First-principles data

| Formula | Space group | Functional | Remark | Mixing enthalpy with respect to Fm3̄m SnTe and Fm3̄m GeTe [meV atom⁻¹] |
|---|---|---|---|---|
| tetragonal ordered Sn₀.₅Ge₀.₅Te | P4/mmm, #123 | revPBE0 | doubtful: the cell and its end members may not have kept one structure | 32.37 |